{"compound": "DyCuPb", "space_group": "P63mc", "method": "r2SCAN", "Drude plasma frequency [eV]": 2.02, "√⟨v_F²⟩ [×10⁵ m/s]": 5.41, "figure of merit ρ_0λ [×10⁻¹⁶ Ω m²]": 72.9, "minimum unscreened plasma frequency [eV]": 1.36, "Drude plasma energy (maximum over directions) [eV]": 2.28, "product of resistivity and electron mean free path along the most favourable axis [×10⁻¹⁶ Ω m²]": 59.7}
{"compound": "LaMg11Pd", "space_group": "C2/m", "method": "r2SCAN", "Drude plasma frequency [eV]": 3.85, "√⟨v_F²⟩ [×10⁵ m/s]": 5.28, "figure of merit ρ_0λ [×10⁻¹⁶ Ω m²]": 19.1, "minimum unscreened plasma frequency [eV]": 3.36, "Drude plasma energy (maximum over directions) [eV]": 4.37, "product of resistivity and electron mean free path along the most favourable axis [×10⁻¹⁶ Ω m²]": 16.4}
{"compound": "C16H12N2O5", "space_group": "P-1", "method": "r²SCAN+rVV10", "energy offset between the first and second valence bands [eV]": 0.39}
{"compound": "Zr2CoGe", "space_group": "Pmn21", "method": "r2SCAN", "closest Co–Ge contact distance [angstrom]": 2.51, "closest Zr–Co contact distance [angstrom]": 2.65}
{"compound": "Gd2OS2", "space_group": "P21/c", "method": "HSE06", "calculated smallest direct gap [eV]": 3.55}
{"compound": "ScHf2NiIr2Al3", "space_group": "Amm2", "method": "r2SCAN", "number of 3d electrons per scandium atom in filled states": 1.9, "centre of gravity of the occupied Sc 3d states with respect to the Fermi energy [eV]": -2.29, "number of 5d electrons per hafnium atom in filled states": 3.0, "centre of gravity of the occupied Hf 5d states with respect to the Fermi energy [eV]": -2.91, "number of 3d electrons per nickel atom in filled states": 8.9, "centre of gravity of the occupied Ni 3d states with respect to the Fermi energy [eV]": -2.22}
{"compound": "GaAlBi2", "space_group": "R3m", "method": "r²SCAN+rVV10", "electric field gradient V_zz at Ga [×10²¹ V/m²]": -0.06, "η of the EFG at Ga": 0.00, "magnitude of the Ga quadrupole coupling constant [MHz]": 0.245, "highest-frequency Ga NQR line [MHz]": 0.123, "electric field gradient V_zz at Al [×10²¹ V/m²]": 0.05, "η of the EFG at Al": 0.00}
{"compound": "Hf2Ni3CuIn2", "space_group": "P3m1", "method": "r2SCAN", "number of 5s electrons per indium atom in filled states": 1.2, "centre of gravity of the occupied In 5s states with respect to the Fermi energy [eV]": -6.60, "number of 5p electrons per indium atom in filled states": 2.6, "centre of gravity of the occupied In 5p states with respect to the Fermi energy [eV]": -3.17}
{"compound": "ScGa2Al", "space_group": "P4/mmm", "method": "r2SCAN", "unscreened Drude plasma frequency ħω_p [eV]": 6.44, "lowest plasmon energy [eV]": 14.95, "solar absorptance at zero transmittance [%]": 36, "T_vis of a 10 nm film [%]": 9, "hyperbolic spectral bandwidth Δ(ħω) [eV]": 0.00, "average interband ε₂ between 800 and 2500 nm": 15}
{"compound": "Rb2LiLa(BO3)2", "space_group": "P21/c", "method": "r2SCAN", "elastic constant C11 [GPa]": 96.1, "elastic constant C12 [GPa]": 37.5, "elastic constant C13 [GPa]": 42.4, "elastic constant C22 [GPa]": 92.6, "elastic constant C23 [GPa]": 30.5, "elastic constant C33 [GPa]": 106}
{"compound": "LiAc3Ti2O9", "space_group": "P-3m1", "method": "HSE06", "calculated E_gap [eV]": 4.54}
{"compound": "YMg4Pt15", "space_group": "P4/mmm", "method": "r2SCAN", "⟨V_Bader⟩(Y) [Å3]": 11.9, "⟨V_Bader⟩(Mg) [Å3]": 4.9, "⟨V_Bader⟩(Pt) [Å3]": 18.7}
{"compound": "CdInAlTeSe3", "space_group": "P1", "method": "r²SCAN + spin-orbit coupling", "E_g (r2SCAN+SOC) [eV]": 1.66}
{"compound": "PaPtCuSi2", "space_group": "I-4m2", "method": "r2SCAN", "formation energy from the elements [eV atom⁻¹]": -0.76}
{"compound": "Nb6WRh", "space_group": "I4/mmm", "method": "r2SCAN", "⟨V_Bader⟩(Nb) [Å3]": 16.3, "⟨V_Bader⟩(W) [Å3]": 20.0, "⟨V_Bader⟩(Rh) [Å3]": 19.7}
{"compound": "Rb2Bi2S3F2", "space_group": "C2/m", "method": "r²SCAN+rVV10 shifted to the HSE06 gap", "n_∞": 2.64, "optical permittivity ε_opt": 6.98, "real refractive index (589 nm)": 3.09, "double refraction at long wavelengths": 0.750, "Δn(589 nm)": 1.193, "direct absorption onset at α = 1 μm⁻¹ [eV]": 2.16}